{"compound": "ion-pair production in the gas phase (e + CH₂OH → HOCH⁺ + H⁻ + e)", "system": "parent molecule: hydroxymethyl radical", "method": "CCSD(T)//ωB97X-D3(BJ)", "remark": "not checked against measurements", "0 K thermochemical limit for the reaction [eV]": 11.62}
{"compound": "ion-pair production in the gas phase (e + SnBrI → SnBr⁺ + I⁻ + e)", "method": "PBE0-D3(BJ)//ωB97X-D3(BJ)", "remark": "not checked against measurements", "0 K thermochemical limit for the reaction [eV]": 6.88}
{"compound": "gas-phase dissociative ionization e⁻ + i-Si4H10 → SiH(SiH3)2 + SiH3⁺ + 2 e⁻", "method": "ωB97M-V//ωB97X-D3(BJ)", "remark": "not checked against measurements", "0 K thermochemical limit for the reaction [eV]": 11.16}
{"compound": "gas-phase ion-pair formation e⁻ + HfCp2Br2 → HfCpBr2⁺ + Cp⁻ + e⁻", "method": "PBE0-D3(BJ)//ωB97X-D3(BJ)", "remark": "not checked against measurements", "0 K thermochemical limit for the reaction [eV]": 8.84}
{"compound": "the gas-phase dissociative ionization e⁻ + HfCl2(OEt) → HfCl(OEt)⁺ + Cl + 2 e⁻", "method": "ωB97M-V//ωB97X-D3(BJ)", "remark": "not checked against measurements", "0 K thermochemical limit for the reaction [eV]": 11.91}
{"compound": "the gas-phase dissociative ionization e⁻ + RuOBr3 → RuBr3⁺ + O + 2 e⁻", "method": "ωB97M-V//ωB97X-D3(BJ)", "remark": "not checked against measurements; a ground state's spin is unsure", "0 K thermochemical limit for the reaction [eV]": 13.28}
{"compound": "gas-phase ion-pair formation e⁻ + GaBr3(NHMe2) → GaBr2(NHMe2)⁺ + Br⁻ + e⁻", "method": "r2SCAN-D4//ωB97X-D3(BJ)", "remark": "not checked against measurements", "0 K thermochemical limit for the reaction [eV]": 6.87}
{"compound": "gas-phase dissociative electron attachment e⁻ + Ga(allyl)Me2 → Ga(allyl)Me + CH3⁻", "method": "ωB97M-V//ωB97X-D3(BJ)", "remark": "not checked against measurements", "0 K thermochemical limit for the reaction [eV]": 3.14}
{"compound": "gas-phase electron-impact dissociative ionization CoF(CO)₂ + e⁻ → CO⁺ + CoF(CO) + 2e⁻", "method": "B2GP-PLYP-D3(BJ)//ωB97X-D3(BJ)", "remark": "not checked against measurements; spin-contaminated", "0 K thermochemical limit for the reaction [eV]": 14.61}
{"compound": "gas-phase ion-pair formation e⁻ + GaMe(OtBu) → Ga(OtBu)⁺ + CH3⁻ + e⁻", "method": "ωB97M-V//ωB97X-D3(BJ)", "remark": "not checked against measurements", "0 K thermochemical limit for the reaction [eV]": 9.58}
{"compound": "gas-phase DEA pathway of TiCl₃(NC₄H₈) with TiCl₃⁻ as the ionic fragment and NC₄H₈ as the neutral fragment", "system": "ligand: pyrrolidino", "method": "r2SCAN-D4//ωB97X-D3(BJ)", "remark": "not checked against measurements", "0 K thermochemical limit for the reaction [eV]": 1.34}
{"compound": "dissociative ionization of gaseous Si(SiH₃)F₃ to SiF₃⁺ + SiH₃ + 2e⁻ by electron impact", "method": "CCSD(T)//ωB97X-D3(BJ)", "remark": "not checked against measurements", "0 K thermochemical limit for the reaction [eV]": 12.63}
{"compound": "ion-pair production in the gas phase (e + SiHFCl₂ → SiHFCl⁺ + Cl⁻ + e)", "method": "B2GP-PLYP-D3(BJ)//ωB97X-D3(BJ)", "remark": "not checked against measurements", "0 K thermochemical limit for the reaction [eV]": 9.29}
{"compound": "gas-phase dissociative ionization e⁻ + GeMe3(vinyl) → GeMe3 + C2H3⁺ + 2 e⁻", "method": "r2SCAN-D4//ωB97X-D3(BJ)", "remark": "not checked against measurements", "0 K thermochemical limit for the reaction [eV]": 12.25}
{"compound": "F-loss channel forming MoOCl⁻ in DEA to gaseous MoOFCl", "method": "CCSD(T)//ωB97X-D3(BJ)", "remark": "not checked against measurements; some of this molecule's thresholds have a large triples correction; a ground state's spin is unsure", "0 K thermochemical limit for the reaction [eV]": 4.08}
{"compound": "the gas-phase ion-pair formation e⁻ + WCl5(NHMe) → WCl5⁻ + NHMe⁺ (rearranged) + e⁻", "method": "r2SCAN-D4//ωB97X-D3(BJ)", "remark": "not checked against measurements", "0 K thermochemical limit for the reaction [eV]": 5.39}